DFT results

tetragonal ScZrAl (P4/nmm) | DFT-r2SCAN | optical dielectric constant (real part, 633 nm) -1.2 | absorptive part ε_2 of the complex permittivity for 633 nm light 20
orthorhombic Ca2Cu3Al5 (Ibam) | DFT-r2SCAN | DOS at E_F 0.37 per eV per atom
monoclinic K2Ni2NpSe4 (C2/m) | DFT-r2SCAN | Ni local moment -1.09 Bohr magnetons | Np local moment 3.47 Bohr magnetons
orthorhombic BaTeS3 (Pna2_1) | r2SCAN+rVV10 | B/G ratio 2.01 | speed of longitudinal sound waves 3.42 km s⁻¹ | shear sound velocity 1.87 km s⁻¹ | average sound velocity 2.08 km s⁻¹ | θ_D 203 K | κ_min 0.43 W/mK
tetragonal BaPd4BiAs2 (P4/mmm) | DFT-r2SCAN | electron occupation of the 5p subshell per barium atom 6.0 | DOS-weighted average of E − E_F over occupied Ba 5p states -13.95 eV | electron occupation of the 4d subshell per palladium atom 9.3 | DOS-weighted average of E − E_F over occupied Pd 4d states -3.19 eV | electron occupation of the 6s subshell per bismuth atom 1.8 | DOS-weighted average of E − E_F over occupied Bi 6s states -11.25 eV
LaTeF (P-6m2) | DFT-r2SCAN | theoretical smallest direct band-gap energy E_g,dir 1.06 eV | theoretical band gap with SOC 0.80 eV
Ca2Rh3PdGe4 (P-4m2) | DFT-r2SCAN | interband part of Im ε(ω) at a photon energy of 3 eV 6.9 | interband part of Im ε(ω) at a photon energy of 5 eV 6.3
monoclinic C14H12BrF3O2 (P2_1) | r2SCAN+rVV10 | first-neighbor distance r(C–H) 1.08 Å | first-neighbor distance r(C–O) 1.20 Å | smallest carbon–carbon separation d_min 1.34 Å | first-neighbor distance r(C–F) 1.34 Å | first-neighbor distance r(C–Br) 1.90 Å
tetragonal BaFeOsP2 (I-4m2) | DFT-HSE06 | theoretical band-gap energy 0.00 eV
monoclinic MgCr3O9 (Cc) | r2SCAN+U | first-neighbor distance r(Cr–O) 1.60 Å | first-neighbor distance r(Mg–O) 2.05 Å
C11H12Cl2N2S2 (Fdd2) | r2SCAN+rVV10 shifted to the HSE06 gap | threshold energy for direct absorption of 1 per micrometer 3.87 eV | theoretical E_onset − E_g 0.05 eV | threshold energy for direct absorption of 10 per micrometer 3.89 eV | direct optical absorption coefficient α at λ = 589 nm 0.00 per μm | ideal solar cell efficiency for a 0.5 μm thick absorber with direct absorption only 0.1 %
tetragonal RaPbBr4 (P4/mmm) | r2SCAN+rVV10 | first-neighbor distance r(Pb–Br) 3.21 Å | first-neighbor distance r(Ra–Br) 3.36 Å